The Hf_In–F_i center in bixbyite In2O3 (space group No. 206) (charge +1, spin 1/2, on the In site with 6 O at a mean 2.19 Å, about C1 symmetry, nucleus: O with 4 In at 2.13 to 2.23 Å, 2.62 Å from the atom with the most spin) was studied in DD-PBE0 on HSE06 geometries (remark: a lower, rearranged state exists), where its ¹⁷O isotropic hyperfine coupling constant equals -10.9 MHz, its ¹⁷O dipolar hyperfine coupling T (A∥ = a_iso + 2T) equals -12.4 MHz, its quadrupolar coupling constant χ of oxygen-17 equals -1.11 MHz and its site spin magnetisation (Voronoi-cell integration) equals 0.069 electrons. An F atom (bonded to C; one of 3 alike) of intact adsorbed CF3COOH on bare monoclinic HfO2(-111) (coverage 0.76 per nm²) was studied in PBEsol ΔSCF on r2SCAN+rVV10 geometries (remark: not checked against measurements; at best metastable, as a reacted form is lower; a bond of the surface opens), where its F 1s core-level shift (CLS) from the line of F bound to C in gas-phase CF3COOH equals -1.68 eV. [TiF4(OH)(H2O)]2- in aqueous media (octahedral, doublet) was studied in B3LYP-D4/C-PCM with 12 explicit outer waters, where its average Ti–F bond length equals 1.984 Å, its ⟨r(Ti–OOH)⟩ equals 2.007 Å, its d_avg(Ti–OH₂) equals 2.293 Å, its hydrogen-bond number NHB (donor: solute, acceptor: outer waters) equals 3 and its number of hydrogen bonds accepted from outer-sphere water molecules equals 9. zinc-blende-type GaN alloyed with Sb at a cation fraction of 16.7% (stress-free, one quasi-random Ga40Sb8N48 cell) was studied in PBEsol (remark: the same calculation in HSE06 missed its lab check), where its calculated Eg (counting any defect levels) equals 0.45 eV.